Calculated properties

B3LYP-D4/C-PCM run on third transition structure of aqueous F⁻ cleaving the Si-N bond of SiF₃-N(SiH₃)₂ (silicon nitride cluster model), 2 further explicit waters, etchant at 1 mol/L, associative path; at this point: 2 H transfers finished: interatomic distance r(Si-N) for the bond to the departing group = 1.954 angstrom, imaginary frequency magnitude = 1331 cm^-1
r2SCAN+rVV10 run on amorphous Zn2SiO4, reaction Si-O + HCl → Si-Cl + H-O of one molecule with one Si-O bond, at one 1.61 Å bond picked as typical, with the attacked Si bonded to 4 O, and the leaving O to 1 Si and 2 Zn at angles of 108° and 143° to the bond (remark: this method missed its lab check on reaction energies; a learned potential made the glass; other bonds change too; the search is unsure in glasses with a metal; the molecule falls apart with no barrier; the attacked bond doesn't fully break; includes a lasting rearrangement of the glass) finished: energy change on reaction, starting from the free gas and the gas-free glass (negative when favoured) = 0.89 eV
ωB97X-D3(BJ) run on oxidative addition of Si₂H₆ to Ru(cod)(CO)₂ in the gas phase, giving Ru(SiH₃)₂(cod)(CO)₂, cod: 1,5-cyclooctadiene finished: product Si-Si distance (bond broken in the reaction) = 3.00 angstrom, MBO(Si···Si) in the product, broken bond = 0.13, shorter new Ru-Si bond length in the product = 2.40 angstrom, Ru-Si Mayer bond order of the shorter new bond in the product = 0.81, r(Ru–Si) of the longer newly formed bond in the product = 2.44 angstrom, Ru-Si Mayer bond order of the longer new bond in the product = 0.78
r2SCAN+rVV10 run on Zn/W co-doped orthorhombic Pbcn Hf₀.₅Zr₀.₅O₂ with 3.12% Zn and 3.12% W on the cation sites, stress-free, one quasi-random Hf15Zr15ZnWO64 cell finished: ECN of Zn = 5.5, d_mean(Zn), bond length = 2.103 angstrom, ECN of Hf = 5.7, d_mean(Hf), bond length = 2.076 angstrom, ECN of Zr = 5.7, d_mean(Zr), bond length = 2.094 angstrom
r2SCAN molecular dynamics run on initially clean Mo(110) surface with S at a coverage of 7.2 × 10¹⁴ cm⁻², recoil ejection of S from the surface, kick along the outward normal to the S atom, which has 4 S-Mo bonds to the surface and lies 0.01 Å below the highest atom, 0.84 nm² cell at 0 K, one trajectory after a recoil of 6.345 eV finished: F_restoring on S at t = 8.87 fs = 3.98 eV/Å, F_restoring on S at t = 19.83 fs = 3.77 eV/Å, F_restoring on S at t = 35.2 fs = 1.79 eV/Å, F_restoring on S at t = 53.36 fs = 0.95 eV/Å, F_restoring on S at t = 83.08 fs = 0.38 eV/Å
DFT (r2SCAN) run on TaSi₂ [P6₂22], C40 structure, in tension along [2-1-10], other stresses relaxed (remark: this method missed its lab check) finished: tensile σ_ideal (first true-stress peak) = 29.7 GPa, ideal strength to Young's modulus ratio = 0.083
r2SCAN molecular dynamics run on SiC [P6₃mc], C PKA, 4H polytype, on one of the polytype's inequivalent sites, bonded to 4 Si, 192-atom cell at 0 K, kicked about 3° off [0001], 68° from pointing at a bonded neighbour, on a line that passes 0.2 Å from the Si atom 3.1 Å ahead finished: highest kinetic energy reached by any atom except the primary knock-on atom after a recoil of 97.2 eV = 55.8 eV, highest kinetic energy reached by any atom except the primary knock-on atom after a recoil of 106 eV = 61.1 eV
HISS run on C interstitial near the Al₂O₃/4H-SiC(0001) interface, 0.6 Å into the amorphous Al2O3 from interface 2, the C face, (000-1), of 4H-SiC against Al2O3, bonded to 1 C + 1 O at charge +2, bonded to 1 Al + 1 C + 1 O at charge -4, Fermi level at the VBM of 4H-SiC, against graphite (remark: one site in one model; includes a wider rearrangement of the stack; not checked against measurements) finished: formation energy for a defect charge of 0 = -0.14 eV, formation energy for a defect charge of -1 = 3.11 eV
transition-state theory on HSE06-D3(BJ)//r2SCAN+rVV10 run on Ge(110), with one H on each top Ge atom, etch step Br2(g) → Br (held as an anion, near the surface but with no covalent bond to it) + Br (on the site's own Ge and its neighbour Ge), with the surface's Ge-Ge (the named bond) parted (the first reaction of Br2 near the Ge-Ge chain bond of (*Ge)(*GeH)2GeBr), 1.36 nm² cell (remark: r2SCAN+rVV10 missed its lab check on barriers; a lower path may exist; another bond may react more easily) finished: log10 of the reaction rate per free site (s⁻¹) from the gas at 1 Torr and 25 °C = -7.1, log10 of the reaction rate per free site (s⁻¹) from the gas at 1 Torr and 250 °C = -3.2, log10 of the reaction rate per free site (s⁻¹) from the gas at 1 Torr and 600 °C = -1.0, log10 k_ads→TS (s⁻¹) at 25 °C, adsorbed state as reactant = -2.9, log10 k_ads→TS (s⁻¹) at 250 °C, adsorbed state as reactant = 3.7, log10 k_ads→TS (s⁻¹) at 600 °C, adsorbed state as reactant = 7.2
r2SCAN+rVV10 run on H-covered Si(001)-2×1, strained by +1.5% in its plane, neutral S atom on Si's site, 2.44 nm² cell (remark: this method missed its lab check; includes a rearrangement of the surface; may include the trapping of the dopant's carrier) finished: E_seg(9→1), top layer, negative = favourable = -0.45 eV, segregation energy from layer 9 to layer 2, negative if favorable = -0.33 eV, layer-9-to-layer-3 segregation energy, inter-row position, negative values favour segregation = 0.17 eV, E_seg(9→3), site below a dimer row, negative = favourable = -0.29 eV
PBEsol (partly with r2SCAN force constants) + T-matrix and Boltzmann transport run on zinc-blende GeSi [F-43m], Fe on Si's site, ordered model, charge -2, 4 unpaired electrons, no free-carrier scattering, 1e20 defects/cm³, 300 K, relaxation-time approximation (remark: the same calculation in r2SCAN missed its lab check on dopants that give free carriers; leaves out scattering by the defect's spin or reorientation; the real, disordered material conducts heat much less well; sensitive to a small gap between the defect's levels) finished: frequency up to which the spectral thermal conductivity integrates to 50% of κ_lat = 1.2 THz, phonon mean free path at 50% cumulative thermal conductivity = 890 nm
RPBE//r2SCAN+rVV10 run on initially clean hexagonal La₂O₃(0001) slab in which 1.7 O nm⁻² have each been replaced by 2 F, 1.20 nm² cell finished: shift of the vacuum level from the unmodified surface, relative to the potential deep in the slab = 0.22 eV
DFT (LDA) run on a parallel bilayer of WSi2N4 sliding from AbBcBbA BcCaCcB to AbBcBbA CaAbAaC stacking, under a vertical pressure of 2 GPa, sites lettered from the bottom, anions in capitals (remark: not checked against measurements) finished: 2D elastic stiffness c11 (single layer) = 579.2 N/m, 2D elastic stiffness c12 (single layer) = 169.4 N/m
r2SCAN ΔSCF on r2SCAN+rVV10 geometries run on bare Pt(111) slab, Si atom (bonded to 3 C and Cl) of intact adsorbed SiMe3Cl, coverage 0.94 per nm² (remark: not checked against measurements; at best metastable, as a reacted form is lower) finished: vacuum-referenced Si 2p3/2 binding-energy shift (work function of the adsorbate-free surface added) vs. Si bonded to 3 C and Cl in gas-phase trimethylsilyl chloride = -0.44 eV, initial-state part of the Si 2p3/2 shift (relative to Si bonded to 3 C and Cl in gaseous SiMe3Cl, after adding the adsorbate-free surface's work function) = 1.32 eV, final-state (screening) part of the Si 2p3/2 shift (relative to Si bonded to 3 C and Cl in gaseous SiMe3Cl, after adding the adsorbate-free surface's work function) = -1.76 eV
HSE06 on r2SCAN geometries run on a-InGaZnO (In:Ga:Zn = 4:1:1), In atom (bonded to 5 O at 2.09 to 2.32 Å), defect-free, quenched sample 5 (remark: such values missed their lab check, which had only other elements; a learned potential made the glass) finished: indium-115 quadrupolar coupling C_Q = -230 MHz
r2SCAN+rVV10 run on hydroxylated alpha-Al₂O₃ (0001) carrying 15.3 × 10¹⁴ bridging OH/cm², band of the antisymmetric Ru-C stretch of C bonded to O and Ru (mixed with the skeletal bend at Ru bonded to six C and O; rock of CH3 bonded to C; the lower in wavenumber of 2 such; one mode per cell) at the reacting site after the step Ru(dmbd)(CO)3 → Ru(dmbd)(CO)2* + CO (dmbd = 2,3-dimethylbutadiene), 1.4 nm² cell (remark: the product may have lower forms) finished: bond length averaged over the stretching bonds = 1.877 angstrom, k∥ (Cartesian, interatomic, along the bond) = 11.3 eV/Å², share of the assigned vibration in the band = 24 %